First-principles data

ZnAl2GeN4 (Pm) by PET-MAD-S 1.6 (machine-learned potential) → formation energy -0.97 eV/atom
NbAuLi (Cmme), at 3 GPa by DFT-r2SCAN (remark: without LO-TO splitting) → highest zone-center phonon 411 cm-1
WTiMo2Te8 (No. 25), at 2 GPa by HSE03+SOC → density of states within about 0.4 eV of the Fermi level 0.321 states/eV per atom
LuMnNO (P4/mmm) by DFT-PBEsol (remark: not the ground state) → longitudinal speed of sound in a polycrystal 5.813 km/s, transverse speed of sound in a polycrystal 3.478 km/s, elastic Debye temperature 505.1 K
RuZnGaAl (No. 216) by r²SCAN+D3(BJ)-ATM → density of states within about 0.2 eV of the Fermi level 0.470 states/eV per atom, mean Fermi velocity 6.188 10⁵ m/s
NbPt (No. 38) by AM05 (remark: doubtful: it includes the strain energy of another functional's geometry) → formation energy -0.47 eV/atom
orthorhombic Ti3Sn by AM05 (remark: doubtful: it includes the strain energy of another functional's geometry) → formation energy -0.34 eV/atom
Ti2HfSn (No. 63) by r²SCAN+SOC → density of states within about 0.2 eV of the Fermi level 0.603 states/eV per atom
HfRh4Zn2Ga (No. 123) by DFT-r2SCAN → formation energy -0.81 eV/atom
ordered LaLuS2Te0.5Se0.5 (No. 5) by HISS → electron effective mass 0.47 m_e
LaRuAsO (No. 129) by DFT-r2SCAN → formation energy -2.10 eV/atom
ZrSn2S3Se3 (No. 156), +1% biaxial strain in the (0001) plane, other dimensions held by HSE06+D3(BJ) → calculated smallest direct gap 1.597 eV, energy relative to the unstrained cell 2.368 meV/atom, mean in-plane stress, positive in tension 1.603 GPa
Al2SSe2 (No. 109) by DFT-PBEsol → volume 26.8 Å³/atom
Bi2S2Te (No. 139) by r²SCAN+D3(BJ) → volume 27.3 Å³/atom
Sr3Fe2O5 (No. 71), at 2 GPa by r²SCAN+rVV10 → magnetic moment 0.71 μB/atom
BaGaGe (P-6m2) by OFR2 → formation energy -0.62 eV/atom
Hf2Ge (I4/mcm), +1% uniaxial strain along [110], other dimensions held by PET-MAD-S 1.6 (machine-learned potential) (remark: without LO-TO splitting) → highest zone-center phonon 231 cm-1
NiGe2 (No. 58) by r²SCAN+rVV10 → volume 15.2 Å³/atom
CaMg2P2O8 (P-3) by DFT-HSE06 → calculated smallest direct gap 6.809 eV
HgSbP (P3m1) by PET-OMAD-S (machine-learned potential) → lowest optical phonon at the zone centre (negative if imaginary) 72.74 cm⁻¹
Cs2Hg3Hf2S8 (No. 2) by MACE-MPA-0 (machine-learned potential) → formation energy -0.93 eV/atom
CuAlSe2 (No. 156) by DFT-HSE06 → lowest optical phonon at the zone centre (negative if imaginary) 50.88 cm⁻¹
VGe2 (No. 139) by DFT-r2SCAN → density of states within about 0.2 eV of the Fermi level 0.410 states/eV per atom, mean Fermi velocity 5.154 10⁵ m/s
ordered CdS0.8Te0.2 (No. 160) by DFT-r2SCAN → density 4.997 g/cm³, mean distance to the nearest neighbour 2.570 Å, lattice constant a 4.250 Å, lattice constant c 52.13 Å, mean distance from the Cd site to its 4 nearest neighbours 2.608 Å